{"formula": "adsorbate-free β-Si3N4(0001)", "case": "C atom (in C2H6N; bonded to 3 H and N; one of 2 alike) of the adsorbed product of the step SiMe3(NMe2) → SiMe3* + NMe2*, adsorption density 0.67 nm⁻²", "xc": "r2SCAN ΔSCF on r2SCAN+rVV10 geometries", "remark": "its lab check passed, but had no case like this; the surface is metastable, as it has a lower form; the product may have lower forms", "core-level C 1s binding energy (from the vacuum level of the adsorbate-free surface, calibrated to one measured line) [eV]": 290.79}
{"formula": "Ir(111), with a quarter layer of O in fcc hollows (2×2)", "case": "C atom (bonded to 3 H and N; C-N 1.45 Å; one of 2 alike) of intact adsorbed Ta(NMe2)5, coverage 0.98 per nm²", "xc": "r2SCAN ΔSCF on r2SCAN+rVV10 geometries", "remark": "its lab check passed, but had no case like this; at best metastable, as a reacted form is lower", "core-level C 1s binding energy (from the Fermi level, calibrated to one measured line) [eV]": 284.77}
{"formula": "bare Ru(0001)", "case": "C atom (in C8H10ORu; bonded to H, 2 C and Ru; one of 5 alike) of reacted RuCpEt(CO)2 (split into C8H10ORu (on Ru) and CO (on Ru)), coverage 0.99 per nm²", "xc": "PBEsol ΔSCF on r2SCAN+rVV10 geometries", "remark": "its lab check passed, but had no case like this; other products may be lower; a charge-transfer final state, so the main line may lie higher", "core-level C 1s binding energy (from the Fermi level, calibrated to one measured line) [eV]": 284.81}
{"formula": "pristine Ta(110)", "case": "C atom (in C2H5O; bonded to 3 H and C) of reacted EtOH (split into C2H5O (on Ta) and H (on Ta)), adsorption density 0.81 nm⁻²", "xc": "r2SCAN ΔSCF on r2SCAN+rVV10 geometries", "remark": "other products may be lower", "core-level C 1s binding energy (from the Fermi level, calibrated to one measured line) [eV]": 284.95}
{"formula": "low-cristobalite SiO2 (101) facet terminated by single silanols at 4.9/nm²", "case": "C atom (in C6H17HfN2; bonded to 2 H, N and C; one of 2 alike) of the adsorbed product of the step O-Hf(NEtMe)3* + H2 → O-HfH(NEtMe)2* + HNEtMe (earlier: Hf(NEtMe)4 binds at O-H and loses NEtMe as HNEtMe), adsorption density 0.61 nm⁻²", "xc": "PBEsol ΔSCF on r2SCAN+rVV10 geometries", "remark": "its lab check passed, but had no case like this; the product may have lower forms", "core-level C 1s binding energy (from the vacuum level of the adsorbate-free surface, calibrated to one measured line) [eV]": 290.61}
{"formula": "Mo(110), with half a layer of O in threefold hollows (2×1)", "case": "C atom (bonded to O and Ru) of intact adsorbed tricarbonyl(1,3-cyclohexadiene)ruthenium, coverage 0.89 per nm²", "xc": "r2SCAN ΔSCF on r2SCAN+rVV10 geometries", "remark": "its lab check passed, but had no case like this; at best metastable, as a reacted form is lower", "core-level C 1s binding energy (from the Fermi level, calibrated to one measured line) [eV]": 286.47}
{"formula": "H-terminated Si(100)-(2×1) (one H per dimer atom)", "case": "C atom (in C5H5Mg; bonded to H, 2 C and Mg; one of 5 alike) of the adsorbed product of the step Si-H* + MgCp2 → Si-Mg(C5H5)* + CpH, adsorption density 0.85 nm⁻²", "xc": "HSE06 ΔSCF on r2SCAN+rVV10 geometries", "remark": "its lab check passed, but had no case like this; the product may have lower forms", "core-level C 1s binding energy (from the vacuum level of the adsorbate-free surface, calibrated to one measured line) [eV]": 289.57}
{"formula": "(111) facet of In2O3 in the bixbyite structure, hydroxylated to 3.4 bridging OH per nm²", "case": "C atom (in C9H24HfN3; bonded to 2 H, N and C; one of 3 alike) of the adsorbed product of the step O-H* + Hf(NEtMe)4 → O-Hf(NEtMe)3* + HNEtMe, adsorption density 0.56 nm⁻²", "xc": "r2SCAN ΔSCF on r2SCAN+rVV10 geometries", "remark": "its lab check passed, but had no case like this; the product may have lower forms", "core-level C 1s binding energy (from the vacuum level of the adsorbate-free surface, calibrated to one measured line) [eV]": 289.38}
{"formula": "bare NiAl(110)", "case": "C atom (in CH3Zn; bonded to 3 H and Zn) of reacted ZnMe2 (split into CH3Zn (on Al and Ni) and CH3 (on Al and Ni)), coverage 1.08 per nm²", "xc": "RPBE ΔSCF on r2SCAN+rVV10 geometries", "remark": "its lab check passed, but had no case like this; other products may be lower; the hole is probably overscreened in this small cell", "core-level C 1s binding energy (from the Fermi level, calibrated to one measured line) [eV]": 283.30}
{"formula": "bare amorphous InGaZnO4", "case": "C atom (bonded to 3 H and N; one of 4 alike) of intact adsorbed SiMe2(NMe2)2, coverage 0.86 per nm²", "xc": "HSE06 ΔSCF on r2SCAN+rVV10 geometries", "remark": "its lab check passed, but had no case like this; one small patch, and a learned potential made the glass", "core-level C 1s binding energy (from the vacuum level of the adsorbate-free surface, calibrated to one measured line) [eV]": 292.03}
{"formula": "clean α-Al2O3(0001)", "case": "C atom (in C6H16NSi; bonded to 3 H and C; one of 4 alike) of reacted SiH3(NiPr2) (split into C6H16NSi (on Al and O) and H (on Al)), adsorption density 0.73 nm⁻²", "xc": "r2SCAN ΔSCF on r2SCAN+rVV10 geometries", "remark": "its lab check passed, but had no case like this; other products may be lower", "core-level C 1s binding energy (from the vacuum level of the adsorbate-free surface, calibrated to one measured line) [eV]": 289.97}
{"formula": "amorphous Si2N2O with 1.7 NH2, 3.4 OH and 3.4 NH per nm²", "case": "C atom (in C2H4O; bonded to 3 H and C) of reacted MeCHO (turned into C2H6NO (with NH2 from the slab, on Si)), adsorption density 0.85 nm⁻²", "xc": "HSE06 ΔSCF on r2SCAN+rVV10 geometries", "remark": "its lab check passed, but had no case like this; one small patch, and a learned potential made the glass; the surface is metastable, as it has a lower form; other products may be lower", "core-level C 1s binding energy (from the vacuum level of the adsorbate-free surface, calibrated to one measured line) [eV]": 290.16}